With ωB97M-V on a saddle from the learned potential OrbMol-v2, we obtain for the gas-phase protolysis Ni(EtCp)2 + HCl → Ni(EtCp)Cl + EtCpH (EtCpH: 1-ethylcyclopentadiene) (remark: not checked against measurements; DFT didn't confirm this saddle) a transition-state electronic energy relative to the separated reactants (triplet path) of 48.2 kJ/mol.
Calculations on the homogeneous gas reaction in which RhH(PF₃)₃ oxidatively adds H₂ to afford RhH₃(PF₃)₃ with PW6B95-D3(BJ) on a saddle from the learned potential OrbMol-v2 (remark: not checked against measurements; DFT didn't confirm this saddle) yield a transition-state electronic energy relative to the separated reactants (singlet path, step 1 of 2) of -6.9 kJ/mol.
With ωB97M-V on a saddle from the learned potential OrbMol-v2, we obtain for the gas-phase ligand exchange Rh(acac)(cod) + AlH(CH3)2 → RhH(cod) + Al(acac)(CH3)2 (acac: acetylacetonate, cod: 1,5-cyclooctadiene) (remark: not checked against measurements; DFT didn't confirm this saddle) a transition-state electronic energy relative to the separated reactants (singlet path, step 2 of 2) of -128.2 kJ/mol.
Calculations on the gas-phase oxidative addition TaHCp2 + CH4 → TaH2(CH3)Cp2 with PW6B95-D3(BJ) on a saddle from the learned potential OrbMol-v2 (remark: not checked against measurements; DFT didn't confirm this saddle; strong spin-orbit coupling is left out) yield a transition-state electronic energy relative to the separated reactants (triplet path) of 304.7 kJ/mol.
With PW6B95-D3(BJ) on a saddle from the learned potential OrbMol-v2, we obtain for the metathesis reaction GaF₃ + SnCl₄ → GaClF₂ + SnCl₃F in the gas phase (remark: not checked against measurements; DFT didn't confirm this saddle) a transition-state electronic energy relative to the separated reactants (singlet path, step 2 of 2) of -72.7 kJ/mol.
With r2SCAN-D4 on a saddle from the learned potential OrbMol-v2, we obtain for the bimolecular gas-phase abstraction step F + Si(OCH₃)₄ → Si(OCH₂)(OCH₃)₃ + HF (remark: not checked against measurements; DFT didn't confirm this saddle) a transition-state electronic energy relative to the separated reactants (doublet path) of -23.9 kJ/mol.
Calculations on the gas-phase protolysis WH2Cp2 + PH3 → WH(PH2)Cp2 + H2 with r2SCAN-D4 on a saddle from the learned potential OrbMol-v2 (remark: not checked against measurements; DFT didn't confirm this saddle) yield a transition-state electronic energy relative to the separated reactants (singlet path, step 1 of 2) of 325.6 kJ/mol and a transition-state electronic energy relative to the separated reactants (singlet path, step 2 of 2) of 377.5 kJ/mol.